{"compound": "GaSb-I", "method": "DD-RSH-CAM", "computed maximum gap around the Fermi energy [eV]": 0.774, "computed ε(lowest unoccupied) − ε(highest occupied) [eV]": 0.774, "experimental value": "band gap = 0.72 eV (sphalerite, at Γ)"}
{"compound": "HgCd4MgTe6", "space_group": "#8", "system": "neutral native Mg interstitial (Mg_{i}), 36-atom simulation cell", "method": "DD-r2SCANH", "computed maximum gap around the Fermi energy [eV]": 1.212, "computed ε(lowest unoccupied) − ε(highest occupied) [eV]": 1.212}
{"compound": "ZrSiO4", "space_group": "#141", "system": "Sc incorporated on the Zr sublattice (Sc_{Zr}), doped with 25% scandium", "method": "HSE06 hybrid DFT", "computed maximum gap around the Fermi energy [eV]": 6.305, "computed ε(lowest unoccupied) − ε(highest occupied) [eV]": 0.000, "experimental value": "undoped ZrSiO4 (body-centred tetragonal, I41/amd): band gap = 6.5 eV (approximate)"}
{"compound": "CsHPtF6", "space_group": "#5", "method": "HSE06 hybrid DFT", "computed maximum gap around the Fermi energy [eV]": 4.598, "computed ε(lowest unoccupied) − ε(highest occupied) [eV]": 4.598}
{"compound": "SrCaPb", "space_group": "Pnma", "system": "Na substituting for Ca, 25% Na", "method": "DFT (PBEsol)", "computed maximum gap around the Fermi energy [eV]": 0.345, "computed ε(lowest unoccupied) − ε(highest occupied) [eV]": 0.000}
{"compound": "ZnCu2SiSe4", "space_group": "#121", "system": "Ga incorporated on the Zn sublattice (Ga_{Zn}), 1/4 substitution", "method": "r2SCAN meta-GGA", "computed maximum gap around the Fermi energy [eV]": 0.276, "computed ε(lowest unoccupied) − ε(highest occupied) [eV]": 0.000, "experimental value": "undoped ZnCu2SiSe4 (orthorhombic, wurtzite-derived, Pmn21): band gap = 2.2 eV"}
{"compound": "Zn7AlCd4S12", "space_group": "#156", "system": "long dopant–dopant distance", "method": "BEEF-vdW", "computed maximum gap around the Fermi energy [eV]": 1.401, "computed ε(lowest unoccupied) − ε(highest occupied) [eV]": 0.000}
{"compound": "Mg3S2Se", "space_group": "Cc", "system": "neutral Se-on-Mg antisite (site 1 of 3), 48-atom cell", "method": "DD-RSH-CAM", "computed maximum gap around the Fermi energy [eV]": 3.342, "computed ε(lowest unoccupied) − ε(highest occupied) [eV]": 3.342}
{"compound": "BiInPt2Hf2", "space_group": "#122", "system": "neutral Hf vacancy (V_{Hf}), 24-atom simulation cell", "method": "HSE06 hybrid DFT", "computed maximum gap around the Fermi energy [eV]": 0.786, "computed ε(lowest unoccupied) − ε(highest occupied) [eV]": 0.000}
{"compound": "TiGeTe4", "space_group": "#36", "system": "Se incorporated on the Te sublattice (Se_{Te}) (site 4 of 4), 1/24 substitution", "method": "r2SCAN+D3(BJ)", "computed maximum gap around the Fermi energy [eV]": 0.346, "computed ε(lowest unoccupied) − ε(highest occupied) [eV]": 0.346}
{"compound": "Cd3PI3", "space_group": "Pm", "method": "RS-DDH", "computed maximum gap around the Fermi energy [eV]": 2.548, "computed ε(lowest unoccupied) − ε(highest occupied) [eV]": 2.548}
{"compound": "NbTa2SbO10", "space_group": "#8", "method": "DFT (PBEsol)", "computed maximum gap around the Fermi energy [eV]": 2.235, "computed ε(lowest unoccupied) − ε(highest occupied) [eV]": 2.235}